Calculated properties

Calculations on the reaction [C4H10O3P]* + Ru(PhEt)(Et-chd) → [C4H10O3P]Ru(PhEt)* + Et-chd (Ru(PhEt)(Et-chd) = (1-ethyl-1,4-cyclohexadiene)(ethylbenzene)ruthenium) at a full inhibitor layer of butylphosphonic acid (bound by BuPO3H2 + OH* → PC4H10O3* + H2O; 3.4 per nm²) on amorphous SiO$_{2}$ with 4.1×10¹⁴ OH/cm² (simulation cell cross-section 1.45 nm²) with rev-vdW-DF2//r2SCAN+rVV10 (remark: not checked against measurements; one patch of a glass that a learned potential made; the slab has a lower form) yield an energy of the separated products relative to the separated reactants of 2.79 eV.